formula, system, theory, remark, result
"amorphous Si3N4 film surface with NH2 and NH site densities of 4.3 and 4.3 nm⁻², respectively", "bis(ethylcyclopentadienyl)ruthenium adsorbed on a full inhibitor layer of phenol (bound by phenol → C6H5O* + H*; 1.7 per nm²), less one molecule per cell,, surface cell area 1.16 nm²", transition-state theory on ωB97M-V//r²SCAN+rVV10, not checked against measurements; one patch of a glass that a learned potential made; the slab has a lower form; with estimated vibrations, Arrhenius activation energy of molecular desorption (250 °C) 1.25 eV; log10 of the rate constant of molecular desorption in s⁻¹ (150 °C) 3.4; log10 of the rate constant of molecular desorption in s⁻¹ (250 °C) 6.2; log10 of the rate constant of molecular desorption in s⁻¹ (350 °C) 8.1
a-HfO2 with an OH site density of 6.7 sites/nm², "reaction O-H* + ZrCl4 → O-ZrCl3* + HCl at a full inhibitor layer of butanethiol (bound by BuSH + OH* → C4H9S* + H2O; 3.3 per nm²), surface cell area 1.19 nm², p = 10 Pa", transition-state theory on r²SCAN+rVV10, "not checked against measurements; from a constrained structure, not a true saddle; one patch of a glass that a learned potential made; the separated products may be too high; with estimated vibrations", "log10 of the net rate per site in s⁻¹, ignoring competing reactions (150 °C) 3.5; log10 of the net rate per site in s⁻¹, ignoring competing reactions (250 °C) 4.1; log10 of the net rate per site in s⁻¹, ignoring competing reactions (350 °C) 3.9"
α-cristobalite SiO2(101) with 4.9 OCH3 per nm², "RuO4 adsorbed, 1.63 nm² cell, gas at 10 Pa", transition-state theory on ωB97M-V//r²SCAN+rVV10, not checked against measurements, "log10 of the equilibrium fractional coverage by the intact molecule, ignoring reactions (250 °C) -7.7"
pristine TiN(100), "reaction [C3H3N2]* + Ru(tmm)(CO)3 → [C3H3N2]Ru(tmm)(CO)2* + CO (Ru(tmm)(CO)3 = tricarbonyl(trimethylenemethane)ruthenium) at a full inhibitor layer of imidazole (bound by imidazole → C3H3N2* + ½ H2; 3.9 per nm²), less one molecule per cell,, surface cell area 1.78 nm², p = 10 Pa", transition-state theory on rev-vdW-DF2//r²SCAN+rVV10, not checked against measurements; an unconfirmed saddle; with estimated vibrations, Arrhenius activation energy of the reaction from the adsorbed state (250 °C) 1.31 eV; log10 of the rate constant of the reaction from the adsorbed state in s⁻¹ (250 °C) 0.4; log10 of the reverse rate constant in s⁻¹ (250 °C) 8.4; log10 of the reaction probability per collision (250 °C) -8.8
bare Ru(0001) surface, "bis(ethylcyclopentadienyl)ruthenium adsorbed on a full inhibitor layer of 1-hexene (bound by BuCHCH2 → C6H11* + ½ H2; 4.4 per nm²), less one molecule per cell,, surface cell area 1.57 nm²", r²SCAN+rVV10, not checked against measurements, molecular adsorption energy (negative if bound) -1.00 eV
hydroxylated w-ZnO(0001) with 5.6 bridging OH nm⁻², "HfCl4 adsorbed on a full inhibitor layer of butanethiol (bound by BuSH + OH* → C4H9S* + H2O; 5.5 per nm²), less one molecule per cell,, surface cell area 1.44 nm², p = 10 Pa", transition-state theory on rev-vdW-DF2//r²SCAN+rVV10, not checked against measurements; the polar slab has an unscreened field; with estimated vibrations, "log10 of the equilibrium fractional coverage by the intact molecule, ignoring reactions (250 °C) -10.7"
bare Mo(110) surface, "reaction Ta(NtBu)(NMe2)3 → C10H26N4Ta* + H* (by C-H scission; Ta(NtBu)(NMe2)3 = (tert-butylimido)tris(dimethylamido)tantalum) at a full inhibitor layer of butanethiol (bound by BuSH → C4H9S* + ½ H2; 5.9 per nm²), less one molecule per cell,, surface cell area 1.54 nm²", rev-vdW-DF2//r²SCAN+rVV10, "not checked against measurements; from a constrained structure, not a true saddle", "transition-state energy (relative to the separated reactants) 3.18 eV; shift of the transition-state energy by the inhibitor (inhibited less uninhibited surface, each at its best site) 6.16 eV"
bare W(110), "reaction Hf(NMe2)4 → C8H23HfN4* + H* (by C-H scission; Hf(NMe2)4 = tetrakis(dimethylamido)hafnium) at a full inhibitor layer of butyltrihydroxysilane (bound by Si(nBu)(OH)3 → SiC4H11O3* + ½ H2; 5.4 per nm²), less one molecule per cell,, 1.48 nm² cell", rev-vdW-DF2//r²SCAN+rVV10, "not checked against measurements; from a constrained structure, not a true saddle; the reference layer relaxed to a lower form", "transition-state energy (relative to the separated reactants) 4.84 eV; activation barrier (from the adsorbed state) 5.37 eV; shift of the transition-state energy by the inhibitor (inhibited less uninhibited surface, each at its best site) 7.88 eV"
"native oxide of molybdenum, modeled as amorphous MoO3 with 4.1 OH per nm²", "H2O adsorbed on a full inhibitor layer of bis(dimethylamino)dimethylsilane (bound by SiMe2(NMe2)2 + H* → SiC4H12N* + C2H7N; 2.0 per nm²), surface cell area 1.46 nm²", transition-state theory on optB88-vdW//r²SCAN+rVV10, r2SCAN+rVV10 missed its lab check on layers' densities and losses; one patch of a glass that a learned potential made, Arrhenius activation energy of molecular desorption (250 °C) 0.73 eV; log10 of the rate constant of molecular desorption in s⁻¹ (150 °C) 7.8; log10 of the rate constant of molecular desorption in s⁻¹ (250 °C) 9.5; log10 of the rate constant of molecular desorption in s⁻¹ (350 °C) 10.6; log10 of the rate constant of molecular desorption in s⁻¹ (450 °C) 11.4
bare CoSi2(111) slab with a Si-Co-Si top trilayer, "aniline adsorbed, surface cell area 1.10 nm²", r²SCAN+rVV10, -, shortest distance from the molecule's N to the surface's Si 1.99 Å; elongation of the molecule's most stretched N-C bond on adsorption 5 %; net Bader charge of the adsorbed molecule 0.00 e
"amorphous WO3 surface bearing 4.1 OH groups per square nanometer, a model of the native oxide on W metal", "reaction O-[C5H13O2Si]* + MoCl5 → O-MoCl4* + [C5H13O2Si]Cl at a full inhibitor layer of trimethoxy(propyl)silane (bound by Si(nPr)(OMe)3 + H* → SiC5H13O2* + CH4O; 2.0 per nm²), less one molecule per cell,, surface cell area 1.46 nm²", r²SCAN+rVV10, not checked against measurements; one patch of a glass that a learned potential made, reaction energy (from the separated reactants to the adsorbed products) -0.35 eV
bare Cu(111) surface, "tetrakis(dimethylamido)hafnium adsorbed on a full inhibitor layer of octylphosphonic acid (bound by OctPO3H2 → PC8H18O3* + ½ H2; 5.4 per nm²), less one molecule per cell,, surface cell area 1.48 nm², p = 10 Pa", transition-state theory on r²SCAN+rVV10, not checked against measurements; the reference layer relaxed to a lower form; with estimated vibrations, "log10 of the equilibrium fractional coverage by the intact molecule, ignoring reactions (250 °C) -11.0"
amorphous-like RuO2 layer on Ru(0001) with 3.8 surface OH per nm² (modelling Ru's native oxide), "reaction O-H* + HfCp(OMe)3 → O-Hf(OMe)3* + CpH (HfCp(OMe)3 = (cyclopentadienyl)trimethoxohafnium), surface cell area 1.57 nm²", RPBE//r²SCAN+rVV10, not checked against measurements; its electronic state is in doubt; one patch of a glass that a learned potential made, "reaction energy (from the separated reactants to the adsorbed products) 1.45 eV; reaction energy (from the separated reactants to the separated products, with the surface annealed) 0.74 eV"
clean (111) surface of copper in comparison with amorphous HfO2 bearing 6.7 OH per square nanometer, "initial uptake of tetraisopropoxohafnium with no inhibitor, precursor partial pressure 10 Pa", transition-state theory on optB88-vdW//r²SCAN+rVV10 (no better than guessing on published processes), "r2SCAN+rVV10 missed its lab check on sticking probabilities; first steps on ideal surfaces, not a film's selectivity; one patch of a glass that a learned potential made; this approach missed its lab check on selectivity; uptake on Cu(111) may be too high; uptake on HfO2 may be too high", log10 of the uptake rate on Cu(111) over that on HfO2 (150 °C) 0.0; log10 of the uptake rate on Cu(111) over that on HfO2 (250 °C) -0.1; log10 of the uptake rate on Cu(111) over that on HfO2 (350 °C) -0.8
bare Co(0001) surface, "dichlorobis(cyclopentadienyl)hafnium adsorbed, surface cell area 0.84 nm²", transition-state theory on rev-vdW-DF2//r²SCAN+rVV10, this method missed its lab check on desorption; crowded by its periodic images; the adsorbed molecule has a nearly broken bond, Arrhenius activation energy of molecular desorption (250 °C) 1.73 eV; log10 of the rate constant of molecular desorption in s⁻¹ (150 °C) -2.6; log10 of the rate constant of molecular desorption in s⁻¹ (250 °C) 1.4; log10 of the rate constant of molecular desorption in s⁻¹ (350 °C) 4.1; log10 of the rate constant of molecular desorption in s⁻¹ (450 °C) 6.0
"amorphous Al2O3 with 7.2 OH per nm², carrying the product of O-H* + MoOF4 → O-MoOF3* + HF", "H2 adsorbed, 1.11 nm² cell", transition-state theory on optB88-vdW//r²SCAN+rVV10, not checked against measurements; one patch of a glass that a learned potential made; the slab has a lower form, log10 of the rate constant of molecular desorption in s⁻¹ (350 °C) 13.1; log10 of the rate constant of molecular desorption in s⁻¹ (450 °C) 13.1
"wz-CoO(0001) with 5.7 bridging OH nm⁻², as a model of the native oxide on cobalt", "reaction Ru(tmm)(CO)3 → C7H5O3Ru* + H* (by C-H scission, and then H2O leaves to the gas; Ru(tmm)(CO)3 = tricarbonyl(trimethylenemethane)ruthenium) at a full inhibitor layer of 3-hexyne (bound by hexyne + H* → C6H11*; 2.8 per nm²), less one molecule per cell,, surface cell area 1.40 nm², p = 10 Pa", transition-state theory on rev-vdW-DF2//r²SCAN+rVV10, "not checked against measurements; from a constrained structure, not a true saddle; the highest top is that of the by-product's leaving; the true top may be higher; this method nearly closes the oxide's gap; with estimated vibrations", log10 of the rate constant of the reaction from the adsorbed state in s⁻¹ (250 °C) -3.0